Simulation summary

NaCa4(BO3)3 (space group Ama2) was studied in DFT-r2SCAN, where its formation energy equals -3.01 eV/atom.
Sb2Te (space group P-3m1, No. 164) was studied in r²SCAN+rVV10, where its formation energy equals 0.03 eV/atom.
YMg2SbO6 (space group R3) was studied in DFT-r2SCAN, where its formation energy equals -2.74 eV/atom.
Pb2SnCl6 (space group P2_12_12_1, No. 19) was studied in r²SCAN+rVV10, where its formation energy equals -1.38 eV/atom.
Within DFT-r2SCAN, MgZnGa (space group Pnma, No. 62) is found to have a formation energy of -0.13 eV/atom.
Within r²SCAN+rVV10, SiHF (space group Pnma, No. 62) is found to have a formation energy of -1.25 eV/atom.
Within r²SCAN+rVV10, KAsS2 (space group Cc, No. 9) is found to have a formation energy of -0.75 eV/atom.
Within r²SCAN+rVV10, Y2SiCl2 (space group P-3m1) is found to have a formation energy of -1.87 eV/atom.
Within DFT-r2SCAN, CdAl2O4 (cadmium aluminate) (space group I-4, No. 82) is found to have a formation energy of -2.66 eV/atom. When CdAl2O4 (phase not stated) is measured, the formation enthalpy is -1919 kJ/mol (298 K).
Within DFT-r2SCAN, NaZn2ScS4 (space group P3m1, No. 156) is found to have a formation energy of -1.49 eV/atom.
Within DFT-PBEsol, LiHf2Rh3 (space group P-3m1) is found to have a formation energy of -0.78 eV/atom.
Within r²SCAN+rVV10, rhombohedral Sb2Se3 (space group R-3m) is found to have a formation energy of -0.27 eV/atom. In the lab, Sb2Se3 (Pnma) shows a formation enthalpy of -127.7 kJ/mol (298 K).